Computed values

## Ca5Ga2Sb6 in Pbam, #55, Ge_Sb center, lattice site 4h, frac. coords 0.02 0.4 0.5, in the growth limit where the defect forms most readily
r²SCAN+rVV10 with HSE06 band edges results
remark: further charges may be stable
formation energy (E_F = E_g/2): 0.26 eV

## C20H14O2 in P-1, #2, S_O center
r²SCAN+rVV10 with HSE06 band edges results
unpaired electron count at charge +1: 1
unpaired electron count at charge 0: 0.00

## YScPd(100) in Pnma, #62, terminated by Y over Sc
r2SCAN meta-GGA results
work function φ: 2.77 eV

## Sc3P2(100) in Pnma, #62, terminated by Sc over P and Sc
r2SCAN meta-GGA results
surface energy γ: 1.16 J/m²

## K4SrU3O12 in Im-3m, (100) surface, ending in half a plane of K4O2 over O, from the bulk band edges
HSE06 hybrid DFT results
ionisation energy: 5.01 eV

## Gd2SiI2 in P-3m1, #164
r²SCAN+rVV10 results
size of the spin moment per gadolinium atom with spin-orbit interaction included: 7.03 Bohr magnetons

## Y2(CN2)3 in R-3c, #167, Hf_Y center, atomic chemical potentials pinned by the products of host decomposition
r²SCAN with HSE06 band edges results
formation energy (E_F = E_g/2): 1.22 eV

## ZrSnSeS3 in Pmn21, #31
r²SCAN+rVV10 results
energy of exfoliation: 16.5 meV/Å²
E_exfoliation: 66 meV atom⁻¹
vacuum potential jump across the isolated layer: 0.06 eV

## BaH2(10-10) in P63/mmc, #194, terminated by a half layer of H over BaH
r2SCAN meta-GGA results
H surface-atom displacement along the outward normal, referenced to the slab center: -0.53 angstrom

## Ti2Ni2GaSb in I-42d, interstitial H, in the growth that favours it most
r²SCAN with HSE06 band edges results
formation energy (charge +1, Fermi level at VBM): 0.34 eV
formation energy (charge 0, Fermi level at VBM): 1.04 eV

## La2MgO4(103) in I4/mmm, #139, terminated by a half layer of O over O and La
r2SCAN meta-GGA results
O surface-atom displacement along the outward normal, referenced to the slab center: -0.03 angstrom

## wurtzite-stannite Cu2ZnGeS4(110) in Pmn21, #31, terminated by ZnS over CuS
r2SCAN meta-GGA results
surface energy γ: 0.34 J/m²